Calculated properties

Ge_In with added H near the a-HfO$_{2}$/a-In$_{2}$O$_{3}$ interface (3.1 Å from interface 1 on the amorphous In$_{2}$O$_{3}$ side) was studied in HSE06 hybrid DFT (remark: one site in one model; includes a wider rearrangement of the stack; its depth differs with its charge; not checked against measurements), where its binding energy (positive if bound) relative to interstitial H 4.9 Å into the amorphous In2O3 (Fermi level at the VBM of amorphous In2O3) equals -0.32 eV and its binding energy (positive if bound) relative to interstitial H 4.9 Å into the amorphous In2O3 (Fermi level at mid-gap of amorphous In2O3) equals -0.32 eV.